Formula; Space group; Case; Theory; Remark; Result
Co1 Fe3; Cmmm, #65; +1.5% uniaxial strain parallel to [010]; PBE; -; "d_max from Fe to its first coordination shell 2.483 Å; mean transverse strain ε_trans -0.374 %"
B1 Co1 Fe1; Ima2, #46; (001) plane strained biaxially by -3%; PBE; -; "d_max from Fe to its first coordination shell 2.734 Å; out-of-plane strain normal to (001) 2.627 %"
Fe1 Ni1; Pmmn, #59; (001) plane strained biaxially by +2%; PBEsol; -; "d_max from Fe to its first coordination shell 2.554 Å; out-of-plane strain normal to (001) -1.550 %"
Co1 Fe1 Mn2; Pmmm, #47; (001) plane strained biaxially by +1%; LDA; -; "d_max from Fe to its first coordination shell 2.780 Å; out-of-plane strain normal to (001) -0.752 %"
iron phosphorus trisulfide; C2/m, #12; (001) plane strained biaxially by +2.25%; rVV10; -; "d_max from Fe to its first coordination shell 2.582 Å; out-of-plane strain normal to (001) -0.907 %"
FeCoNi; Imm2; -; PBEsol; -; d_max from Fe to its first coordination shell 2.485 Å
Co3 Fe5; Cmmm, #65; (001) plane strained biaxially by -1.5%; PBE; -; "d_max from Fe to its first coordination shell 2.477 Å; out-of-plane strain normal to (001) 1.040 %"
Co4 Fe3 Mn1; Cm, #8; (001) plane strained biaxially by +0.8%; PBEsol; -; "d_max from Fe to its first coordination shell 2.456 Å; out-of-plane strain normal to (001) -0.601 %"
Fe3 Mn1; C2/m, #12; +1.5% uniaxial strain parallel to [100]; LDA; -; "d_max from Fe to its first coordination shell 2.433 Å; mean transverse strain ε_trans -0.312 %"
iron(III) tantalate; P2_1/c, #14; +1.2% uniaxial strain parallel to [100]; PBE; -; "d_max from Fe to its first coordination shell 2.073 Å; mean transverse strain ε_trans -0.368 %"
Fe2 Mn1 Ni7 Pd2; Pmm2, #25; -; PBE; -; d_max from Fe to its first coordination shell 2.618 Å
B1 Fe1 Ni1; Fmmm, #69; -; PBEsol; -; d_max from Fe to its first coordination shell 2.656 Å
β-FeB; Pnma; -2.4% biaxial strain in the (100) plane; PBE; -; "d_max from Fe to its first coordination shell 2.186 Å; out-of-plane strain normal to (100) 2.848 %"
FeAlF5; Immm; +2.25% uniaxial strain along [010]; PBEsol; -; "d_max from Fe to its first coordination shell 1.929 Å; mean transverse strain ε_trans -0.307 %"
Fe1 In1 N1 P1; Pmm2, #25; (001) plane strained biaxially by +1.5%; PBEsol; -; "d_max from Fe to its first coordination shell 1.851 Å; out-of-plane strain normal to (001) -1.729 %"
Ag1 F8 Fe1 Rb4; C2/m, #12; -; PBEsol; not the ground state; d_max from Fe to its first coordination shell 2.116 Å
Fe2PtPdNi4; Pmmm; -; PBEsol; -; d_max from Fe to its first coordination shell 2.568 Å
Fe2 O6 Sr1 Zr1; Imm2, #44; -; PBEsol; -; d_max from Fe to its first coordination shell 2.072 Å
Co3 Fe5 Ni1 Pt1; Amm2, #38; (001) plane strained biaxially by +1%; PBEsol; -; "d_max from Fe to its first coordination shell 2.629 Å; out-of-plane strain normal to (001) -1.573 %"
F3 Fe2 O1; Cmcm, #63; (001) plane strained biaxially by +1%; PBE; not the ground state; "d_max from Fe to its first coordination shell 2.174 Å; out-of-plane strain normal to (001) -0.919 %"
B2 Co1 Fe1; Pmn2_1, #31; (010) plane strained biaxially by -0.5%; PBE; -; "d_max from Fe to its first coordination shell 2.155 Å; out-of-plane strain normal to (010) 0.600 %"
Co2 Fe1; C2/m, #12; (001) plane strained biaxially by -1.5%; PBEsol; -; "d_max from Fe to its first coordination shell 2.557 Å; out-of-plane strain normal to (001) 1.546 %"
Fe3Pt2Ni5; C2/m; +3% biaxial strain in the (001) plane; PBE; -; "d_max from Fe to its first coordination shell 2.733 Å; out-of-plane strain normal to (001) -3.686 %"
ordered FeS0.5Se0.5; P2_1/m, #11; -1% uniaxial strain parallel to [100]; PBE; -; "d_max from Fe to its first coordination shell 2.768 Å; mean transverse strain ε_trans 0.396 %"
Cr1 Fe1 Ni1 Pt1; Pmm2, #25; -; r2SCAN; -; d_max from Fe to its first coordination shell 2.824 Å
Fe1 Mn1 Pt2; Pmmm, #47; -1.6% uniaxial strain parallel to [010]; PBE; -; "d_max from Fe to its first coordination shell 2.796 Å; mean transverse strain ε_trans 0.631 %"
FeSb; Cmcm; -1.6% biaxial strain in the (001) plane; PBEsol; -; "d_max from Fe to its first coordination shell 2.574 Å; out-of-plane strain normal to (001) 1.269 %"
Fe2 Ni1 Pt1; Cmmm, #65; (010) plane strained biaxially by -1.5%; PBEsol; -; "d_max from Fe to its first coordination shell 2.584 Å; out-of-plane strain normal to (010) 1.438 %"
F4 Fe1 Mg1; Cmmm, #65; -2.25% uniaxial strain parallel to [001]; PBEsol; -; "d_max from Fe to its first coordination shell 2.081 Å; mean transverse strain ε_trans 0.756 %"
Mn3Fe5; Cmm2; -; PBEsol; -; d_max from Fe to its first coordination shell 2.433 Å
FeNi7; Cmmm; +2.4% uniaxial strain along [001]; PBEsol; -; "d_max from Fe to its first coordination shell 2.517 Å; mean transverse strain ε_trans -0.702 %"
Cl4 Cr1 Fe1; Cm, #8; (001) plane strained biaxially by +1.2%; rev-vdW-DF2; -; "d_max from Fe to its first coordination shell 2.515 Å; out-of-plane strain normal to (001) -0.866 %"